Computed values

DFT (PBEsol) predicts that ZnSrOTe in P63mc, no. 186 has a calculated widest gap near the Fermi level of 1.883 eV and a calculated gap between filled and empty levels of 1.883 eV.

DFT (PBEsol) gives CaPdIn in P31m a density of states within about 0.4 eV of the Fermi level of 0.500 states/eV per atom.

TASK gives the Br_O defect in zircon-type hafnium silicate (substituted fraction x = 1/24) a net spin moment of the cell of 1.001 μB and a largest spin moment on one atom of 0.279 μB.

r2SCAN+rVV10 gives the Al_Co defect (next to 9 Co and 3 Ni) in Cu2Ni2Co3 in R3m, no. 160 (8.33% Al doping) a density of states within about 0.4 eV of the Fermi level of 0.839 states/eV per atom, a spin polarisation near the Fermi level of -62.80 %, a net spin moment of the cell of 24.3 μB and a largest spin moment on one atom of 1.952 μB.

r2SCAN meta-GGA predicts that Ni3SrGe2 in P63/mmc, no. 194 has a calculated band gap of 0.00 eV.

HSEsol gives the neutral In_Se defect in InZr4C2Se in P-6m2, no. 187 (supercell of 32 atoms) a density of states within about 0.4 eV of the Fermi level of 0.227 states/eV per atom.

AM05 predicts that the Al_In defect in In2PtY6 in P-62m, no. 189 (substituted fraction x = 1/6) (remark: doubtful: it includes the strain energy of another functional's geometry) has a substitution energy of 0.45 eV.

r2SCAN+rVV10 gives the Cu_Mn defect in SnMnCs2Te4 in P-1, no. 2 (substituted fraction x = 1/4) a net spin moment of the cell of 16 μB and a largest spin moment on one atom of 4.505 μB.

r2SCAN+D3(BJ)-ATM gives the neutral Ba_i defect in VBa2PO7 in Cm, no. 8 (supercell of 33 atoms) a net spin moment of the cell of 2 μB and a largest spin moment on one atom of 0.726 μB.

HSE06 hybrid DFT gives the neutral V_Zr defect (11-fold site) in SnZn2Zr5 in Fmmm, no. 69 (pure-element reservoirs, 32-atom supercell) (remark: doubtful: it includes the strain energy of another functional's geometry) a defect formation energy of 1.92 eV.

r2SCAN meta-GGA gives the Se_S defect in Zn3MgS4 in I-42m, no. 121 (substituted fraction x = 1/16) (remark: doubtful) a substitution energy of 0.36 eV.

MACE-MPA-0 (machine-learned potential) predicts that a NiCuMg2Ge2(010) slab in Ibam, no. 72 (12.3 Å slab) has a surface energy of 0.66 J/m2.

r2SCAN meta-GGA gives InPt2Ba in P63/mmc, no. 194 a lattice constant a of 4.656 Å, a lattice constant c of 11.07 Å, a density of 10.26 g/cm³, a mean distance to the nearest neighbour of 2.851 Å and a shortest distance between two atoms of 2.727 Å.

DFT-LDA predicts that La4Ge3 in I-43d, no. 220 (remark: doubtful) has a density of states within about 0.4 eV of the Fermi level of 0.576 states/eV per atom.

OFR2 predicts that the (110) surface of Ca2Ge3O8 in C2/m (10.3 Å film) has an electron affinity of 3.25 eV.

HSE06 hybrid DFT gives Ga3U in Pm-3m, no. 221 a density of states within about 0.4 eV of the Fermi level of 0.337 states/eV per atom and a largest spin moment on one atom of 2.318 μB. In the lab, it shows an ordered moment of 0.72 μB (Cu3Au type, for U, 4.2 K, neutron diffraction).

HISS predicts that the (101) surface of Rh5Zn4Si in P4/mmm (5.8 Å film) (remark: doubtful: it includes the strain energy of another functional's geometry) has a surface energy of 2.22 J/m2.

mBEEF predicts that the (001) surface of LiUN2 in I41/amd (13.8 Å film) (remark: doubtful: it includes the strain energy of another functional's geometry) has a surface energy of 0.69 J/m2.

PET-OMAD-S (machine-learned potential) predicts that Bi7Sb in R3m, no. 160 has a volume of 33.9 Å³/atom.

SCAN+rVV10 predicts that the (100) surface of Hg4ZnSe4Te in Imm2 (8.6 Å film) has an electron affinity of 4.73 eV.

DFT (PBEsol) gives the Sc_Y defect in In2ZnY in P4/mmm, no. 123 (substituted fraction x = 1/8) a density of states within about 0.4 eV of the Fermi level of 0.366 states/eV per atom.

MACE-MPA-0 (machine-learned potential) predicts that Al8Rh2Eu2SiGe3 in I4mm, no. 107 has a transverse speed of sound in a polycrystal of 2.766 km/s and an elastic Debye temperature of 345.8 K.

PET-OMat-S (machine-learned potential) predicts that Ni2MgH3 in Cmce, no. 64 has an energy of formation of -0.21 eV/atom.

DFT (PBEsol) predicts that the Y_Zr defect (11-fold site) in Bi2Zr6As in P31m, no. 157 (substituted fraction x = 1/18) has a density of states within about 0.4 eV of the Fermi level of 0.802 states/eV per atom.